Computed values

We ran optB88-vdW//r2SCAN+rVV10 on the reaction ZrCl4 → ZrCl3* + Cl* at a full inhibitor layer of butanethiol (bound by BuSH → C4H9* + S* + ½ H2; 2.7 per nm²) on bare W(110) (1.48 nm² cell) (remark: not checked against measurements; the inhibitors move aside, over an unknown barrier; the top may be a constrained point on the way into the layer) and found that its ΔE‡ relative to the separated reactants is -0.45 eV.
When H⁻ production by DEA to gas-phase MoO2H2 with MoO2H as the neutral fragment is calculated with B2GP-PLYP-D3(BJ)//ωB97X-D3(BJ) (remark: not checked against measurements), the thermochemical onset at 0 K is 2.49 eV.
We ran RPBE on oxygen vacancy (V_O) close to the interface between amorphous SiO2 and amorphous InGaZnO4 (2.2 Å into the amorphous InGaZnO4 from interface 1, total charge 0, reaction: the O vacancy + H2 → 2 H on its cations) (remark: one path at one site in one model; may include a change elsewhere in the stack; not checked against measurements) and found that its forward activation energy is 0.67 eV, its energy of the transition state relative to the final state is 0.61 eV and its total-energy change from initial to final state is 0.06 eV.
We ran r2SCAN on the recoil ejection of SiH from the surface of H-terminated Si(110) (one H per surface Si atom) (1.25 nm² cell, 0 K, initial velocity along the outward normal given to the whole SiH unit, which is anchored by 3 Si-Si bonds and whose Si sits 1.22 Å below the top atom) (remark: Bader's method divides the host's own bonds unreliably) and found that its initial Bader charge of the Si recoil atom is 0.54 e and its average QTAIM charge of the Si atoms directly bonded to it before the impulse is 0.49 e.
We ran ωB97M-V//ωB97X-D3(BJ) on the gas-phase reaction Ru(C2H5)Cp(CO) + B(OH)(OSiH3)2 → RuH(OB(OSiH3)2)(C2H5)Cp(CO) (second reactant: a molecular model of boron's hydroxyl; surface modeled: silica) and found that its κ_Eck at 100 °C for the highest-lying TS is 2.4, its κ_Eck at 200 °C for the highest-lying TS is 1.7, its κ_Eck at 300 °C for the highest-lying TS is 1.4 and its κ_Eck at 400 °C for the highest-lying TS is 1.3.
When HCOOH* dissociation into HCO* and OH* on Cl-precovered Rh(111) (6.0 Cl/nm²) (surface cell area 1.01 nm²) is calculated with r2SCAN+rVV10//rev-vdW-DF2 (remark: the same calculation in rev-vdW-DF2 missed its lab check on clean surfaces' barriers; the barrier may be too high, as the path starts above the reactants' lowest state; the slab's lower magnetic state isn't used), the activation energy from the adsorbed reactant is 1.20 eV, the activation barrier for the back reaction starting from separately adsorbed products is 0.68 eV, the TS energy vs. gas-phase reactant is 0.27 eV and the ΔΔE_TS (covered − clean, each vs. gas phase) is 0.75 eV.
We ran optB88-vdW//rev-vdW-DF2 on the reaction CHC* → CH* + C* on Si-terminated tetragonal WSi2(112) (remark: the same calculation in rev-vdW-DF2 missed its lab check; a much lower path may exist) and found that its activation energy from the adsorbed reactant is 1.97 eV.
When HCl attack on a SiH2(GeH3)-GeH3 cluster representing SiGe with Si–Ge bond rupture in aqueous medium (microsolvated by 3 additional H2O, c(preassociated etchant) = 1 mol/L, direct path without an adduct) is calculated with LC-ωPBE-D3(BJ)/SMD//B3LYP-D4 (remark: this method missed its lab check; in ωB97M-V/SMD it lies below a neighboring minimum, so is no barrier from that side), the Gibbs free energy change from the isolated reactants to the second transition state (hydrogen transfer) at 25 °C is 116.5 kJ mol⁻¹.
We ran PBE0-D3(BJ)//ωB97X-D3(BJ) on the gas-phase reaction e + TiH3(SH) → TiH2(SH)⁺ + H + 2e with rearrangement of the fragment ion (remark: not checked against measurements) and found that its thermochemical onset at 0 K is 9.26 eV.
We ran r2SCAN-D4//PBE0-D3(BJ) on the gas-phase reaction SeHCl → Se + HCl (remark: not checked against measurements) and found that its heat of reaction at 298 K (ΔH, negative if exothermic) is 140.1 kJ mol⁻¹.
We ran RPBE-D3//r2SCAN+rVV10 on an ethanethiol molecule adsorbed on the clean (110) surface of In0.5Ga0.5As (adsorbed without dissociation, 0.69/nm²) (remark: the same calculation in r2SCAN+rVV10 missed its lab check; the alloy is an ordered stand-in) and found that its electronic adsorption energy ΔE_ads, exothermic negative is -0.85 eV.
We ran PBEsol on HSE06 geometries on an indium–oxygen divacancy in bixbyite In2O3 (charge 0, spin 1/2, on the In site with 6 O at a mean 2.19 Å, about C1 symmetry, nucleus: In with 6 O at 2.13 to 2.24 Å, 4.74 Å from the atom with the most spin) (remark: this charge is never the stable one; the isotropic part lacks core polarization) and found that its ¹¹⁵In isotropic hyperfine constant is -46.9 MHz and its anisotropic ¹¹⁵In hyperfine interaction constant b (A∥ = a + 2b) is 2.96 MHz.
When a substrate-free layer, 1.13 nm thick, parallel to the (110) plane of MoSi2 (No. 139) ([1-10] transport, 5 ML slab, 300 K) is calculated with PBEsol + non-self-consistent spin-orbit coupling on rescaled r2SCAN geometries (remark: not checked against measurements), the width-normalized ballistic conductance is 5.65 G₀/nm, the conductance per unit cross-section in the ballistic limit is 0.387 ×10¹⁵ S/m², the area-normalized ballistic conductance relative to bulk is 3.20 and the (σ/τ)/(σ/τ)_bulk at equal constant τ is 2.23.
When the dissociation of adsorbed MoO2(NH3)Br2 into adsorbed MoO2(NH3)Br and Br on Mo/N-terminated β-Mo2N(001) is calculated with optB88-vdW//rev-vdW-DF2 (remark: the same calculation in rev-vdW-DF2 missed its lab check; further bonds break past the saddle), the activation energy from the adsorbed reactant is 0.48 eV.
We ran r2SCAN+rVV10 on one H2 molecule in borosilicate glass with an atomic ratio B:Si = 4:15 (modeled as Si30B8O72) (transition state at the bottleneck of one cell, in a ring of 7 Si, 3 B and 10 O atoms, centered 2.49 Å from the nearest atom of the unperturbed glass, shortest contact H–O 2.40 Å) (remark: the glass is a bond-switching model; one of the path's saddles is unconfirmed, so the barrier may be too low) and found that its highest harmonic frequency from the guest-only partial Hessian is 4410 cm⁻¹, its 2nd highest guest harmonic frequency in the frozen-host approximation is 570 cm⁻¹, its 3rd highest harmonic frequency from the guest-only partial Hessian is 440 cm⁻¹, its harmonic wavenumber ν̃ of the 4th highest guest mode in a rigid glass matrix is 250 cm⁻¹ and its harmonic wavenumber ν̃ of the 5th highest guest mode in a rigid glass matrix is 140 cm⁻¹.
We ran r2SCAN on Zn and Mo co-doped wurtzite AlN (25% and 8.33% of cation sites, respectively) (stress-free, Al32Zn12Mo4N48 SQS supercell, one configuration) (remark: not checked against measurements) and found that its cell parameter a is 3.175 Å and its cell parameter c is 5.084 Å.